Simulation summary

At the r2SCAN level, F_S-H_i in 2H-molybdenum(IV) sulfide (#194) (2H polytype, at the measured lattice, charge 0) shows a S Bader charge (one atom, 3.6 Å from the defect center) of -0.63 e, a ⟨q_Bader⟩ over 2 S atoms at 3.7 Å from the defect centre of -0.62 e, a Mo Bader charge (one atom, 4.1 Å from the defect center) of 1.24 e, a ⟨q_Bader⟩ over 2 S atoms at 4.3 Å from the defect centre of -0.64 e, a ⟨q_Bader⟩ over 2 S atoms at 4.4 Å from the defect centre of -0.61 e and a Mo Bader charge (one atom, 4.9 Å from the defect center) of 1.25 e. According to r2SCAN on r2SCAN+rVV10 geometries, an S atom (in F3S, which has no bond to the surface; bonded to 3 F) of reacted SF6 (split into F3S (with no bond to the surface) and 3 × F (on Cu)) on bare Cu(111) slab (coverage 1.14 per nm²) (remark: other products may be lower; a charge-transfer final state, so the main line may lie higher) has a S Bader charge (core-hole state, incl. hole charge) of 1.97 e and a Bader electrons gained by the adsorbate upon core-hole creation (overestimates the charge transfer) of 0.94. At the r2SCAN on r2SCAN+rVV10 geometries level, an S atom (bonded to 3 Ir of the surface) of reacted H2S (split into S (on Ir) and 2 × H (on Ir)) on bare Ir(111) slab (coverage 0.98 per nm²) (remark: other products may be lower) shows a Bader effective charge of sulfur in the ground state of -0.19 e, a S Bader charge (core-hole state, incl. hole charge) of -0.29 e and a Bader electrons gained by the adsorbate upon core-hole creation (overestimates the charge transfer) of 1.09. At the r2SCAN on r2SCAN+rVV10 geometries level, an S atom (bonded to H and C, and to 2 Ru of the surface) of intact adsorbed BuSH on bare Ru(0001) slab (coverage 0.99 per nm²) (remark: at best metastable, as a reacted form is lower) shows a Bader effective charge of sulfur in the ground state of -0.03 e, a S Bader charge (core-hole state, incl. hole charge) of -0.25 e and a Bader electrons gained by the adsorbate upon core-hole creation (overestimates the charge transfer) of 0.80. According to r2SCAN on r2SCAN+rVV10 geometries, an S atom (in CH3S; bonded to C, and to Si of the surface) of reacted MeSH (split into CH3S (on Si) and H (on Si)) on clean Si(100)-p(2×2) with buckled dimers (coverage 0.85 per nm²) (remark: other products may be lower) has a Bader effective charge of sulfur in the ground state of -0.67 e, a S Bader charge (core-hole state, incl. hole charge) of -0.38 e and a Bader electrons gained by the adsorbate upon core-hole creation (overestimates the charge transfer) of 0.34. According to r2SCAN, the S_i defect in AlIr (#221) (most stable site, S next to 2 Al and 3 Ir) (remark: the real crystal is probably full of vacancies, unlike this ideal one) has a Bader charge on S of -1.15 e and a volume of the S atom's Bader basin of 14.2 Å^3. At the r2SCAN on r2SCAN+rVV10 geometries level, an S atom (in CH3O3S; bonded to 3 O and C) of reacted MeSO3H (split into CH3O3S (on Al) and H (on O)) on non-crystalline Al2O3 carrying 7.2 OH per nm² of surface (coverage 0.90 per nm²) (remark: one small patch, and a learned potential made the glass; the surface is metastable, as it has a lower form; other products may be lower) shows a Bader effective charge of sulfur in the ground state of 3.23 e, a S Bader charge (core-hole state, incl. hole charge) of 2.42 e and a Bader electrons gained by the adsorbate upon core-hole creation (overestimates the charge transfer) of 0.10.